Computed values

Compound & Symmetry & Case & Method & Remark & Calculated VBM–CBM gap [eV] & lab value \\
\hline
N5 Sc4 Ta1 & Immm, No. 71 & - & r2SCAN meta-GGA & - & 0.00 & - \\
As5 Ga6 P1 & C2, No. 5 & - & HSE06 hybrid DFT & - & 1.50 & - \\
Cl6 K1 Rb2 Rh1 & P-3m1, No. 164 & - & sX-LDA & - & 3.72 & - \\
Co1 Mo3 Ni2 Si3 & Imm2, No. 44 & (100) slab, 3.7 Å film & HSE06 hybrid DFT & - & 0.00 & - \\
Cd2 Hg2 Te5 Zn1 & I-4m2, No. 119 & (100) slab, 6.8 Å film & HSE06 hybrid DFT & - & 1.64 & - \\
VTaC2 & C2/m & (100) surface, 19.4 Å film & r2SCAN meta-GGA & - & 0.00 & - \\
Ag2 S2 Sn1 Te1 & Cmc2₁, No. 36 & - & B3PW91 & - & 1.35 & - \\
As2 In5 Sb3 & C2/m, No. 12 & - & HSE06 hybrid DFT & - & 0.00 & InAs0.4Sb0.6 (alloy, F-43m): optical gap 0.1 eV (298 K, approximate composition of gap minimum; may be raised by Moss-Burstein shift, optical absorption) \\
C1 Cl1 O2 Pb1 & C2/m, No. 12 & (110) slab, 4.1 Å film & HSE06 hybrid DFT & - & 4.54 & - \\
MgCd4Se5 & I-4 & (100) surface, 19.1 Å film & HISS & - & 1.69 & - \\
Cd2 Ir4 Mg1 Si1 & Amm2, No. 38 & - & r2SCAN+SOC & - & 0.00 & - \\
Au4 Ba1 La1 & P6/mmm, No. 191 & - & SOGGA & - & 0.00 & - \\
Ir1 Ni2 & I4/mmm, No. 139 & (001) slab, 20.6 Å film & r2SCAN+rVV10 & - & 0.00 & - \\
Sc2 Zn1 Zr1 & P4/mmm, No. 123 & (110) slab, 9.0 Å film & optB88-vdW & - & 0.00 & - \\
Al3 Au3 La1 & - & (100)-cut slab, about 9 Å thick (on the ordered crystal's own axes) & HSE06 hybrid DFT & - & 0.00 & - \\
Ba1 P2 Pd2 Sr1 & P-3m1, No. 164 & - & HSE06 hybrid DFT & - & 0.00 & - \\
Ca2Co3O5 & Cmmm & - & r2SCAN meta-GGA & - & 0.00 & - \\
La2AgP2O & C2/m & - & GGA-PBEsol & doubtful: the gap is so narrow that the bands may be crossed or inverted & 0.10 & - \\
Au1 Ga1 S2 & R-3m, No. 166 & (11-20) slab, 3.6 Å film & optPBE-vdW & - & 2.23 & - \\
TiTa4Nb5 & P4/mmm & (110) surface, 9.3 Å film & r2SCAN+SOC & - & 0.00 & - \\
Fe1 N1 Zr3 & Cmcm, No. 63 & (110) slab, 12.5 Å film & HSE06 hybrid DFT & - & 0.00 & - \\
Ag1 Cu5 Sb2 Sn2 & Pm, No. 6 & - & HSE06 hybrid DFT & - & 0.00 & - \\
Mo1 O6 Sn2 & P4₂/mnm, No. 136 & (001) slab, 4.9 Å film & HSE06 hybrid DFT & doubtful & 0.35 & - \\
Ge1 Ni3 Pd1 Si1 & P3m1, No. 156 & (11-20) slab, 4.0 Å film & HSEsol & - & 0.00 & - \\
Rh1 Ru1 Te4 & P2₁/c, No. 14 & (001) slab, 12.8 Å film & vdW-DF3-opt1 & - & 0.00 & - \\
Hg3 S1 Te2 & Cmc2₁, No. 36 & (100) slab, 20.0 Å film & GGA-PBEsol & - & 0.18 & - \\
Ag1 Br4 Cu1 Zn1 & P222, No. 16 & - & DSH & - & 4.14 & - \\
Rh3Ni7 & C2/m & (100) surface, 12.7 Å film & r2SCAN meta-GGA & - & 0.00 & - \\
LaRhNiGa2 & P4/nmm & - & HISS & - & 0.00 & - \\
Ca1 In2 Pd1 & Cmcm, No. 63 & (001) slab, 15.5 Å film & vdW-DF3-opt1 & - & 0.00 & - \\
Cr1 Mo1 W1 & P4/nmm, No. 129 & (100) slab, 4.6 Å film & HSE12s+SOC & - & 0.00 & - \\
Ge2 Mn2 Sr1 & Fmmm, No. 69 & - & HSE06 hybrid DFT & - & 0.00 & - \\